YCBr (C2/m) was studied in phonons alone in r2SCAN, at 300 K, where its r2SCAN electron mean free path at 300 K, including any spin-orbit correction equals 4.3 nm and its ρph(300 K) from r2SCAN with any SOC correction equals 66.21 μΩ·cm. scandium tellurate (P321) was studied in r2SCANh (remark: without LO-TO splitting), where its top zone-centre optical mode equals 800 cm-1. Within r2SCAN+U, the Bi₂FeNaO₆ (0001) surface (R3) (remark: may be polar) is found to have a γ_surf of 0.7 J/m^2. Bi₂S₄Sn (R-3m) was studied in rev-vdW-DF2, where its net magnetic moment μ equals 0.0 μB/atom. Within r2SCAN meta-GGA, the BSTa₂ (0001) surface (P6₃/mmc) is found to have an E_vac − EF of 5.1 eV. Within r2SCAN meta-GGA, Ga₂LiNaO₁₂Si₄ (C2) is found to have a r2SCAN-BTE κl ∥ a at 300 K of 3.18 W/mK, a lattice thermal cond. κ_latt ∥ b (T = 300 K, r2SCAN, Boltzmann eq.) of 3.54 W/mK, a c-axis phonon thermal conductivity κph at T = 300 K (Boltzmann transport equation, r²SCAN meta-GGA) of 5.14 W/mK, a κ-weighted median phonon MFP (r2SCAN, BTE, 300 K) of 20.6 nm, an isotopically pure average lattice thermal conductivity at 300 K (r2SCAN, BTE) of 4.03 W/mK and a relative weight of four-phonon processes in the scattering of heat-conducting phonons at 300 K (r2SCAN Boltzmann transport) of 14.3 %. Within strained cells' stresses (r2SCAN+rVV10), PbSb₂Te₄ (R-3m) (temperature: 600, carriers: holes, doping: 19) is found to have a longitudinal (P-wave) modulus fed into AMSET of 62 GPa. Within PBEsol, with independent particles, Mg₃Sc₄Zn (P4/mmm) (gap: HSE06, wavelength: 365, period: 100, width: 30, height: 150) is found to have a film refractive index at 365 nm of 1.52 and a 365 nm k value of the film of 1.88. Within DFT (PBEsol), Rh₁₂Sn₇Sr₂ (P-6) is found to have a net magnetic moment μ of 0.0 μB/atom. Sr3Pd2Zn2P4 (P-3m1) was studied in r2SCAN meta-GGA, where its atomic volume equals 21 Å³ per atom. Al₂CTe (I-42d) was studied in the Wannier-Mott model (on r2SCAN's masses and permittivity) (remark: by the Wannier-Mott model), where its calculated binding energy of the exciton associated with the optical gap equals 0.03 eV. Na3VO4 (I-42m) was studied in r2SCAN meta-GGA, where its ΔEf equals -2.3 eV/atom. As measured, Na3VO4 (phase not stated) has a formation enthalpy of -1768 kJ/mol (298 K).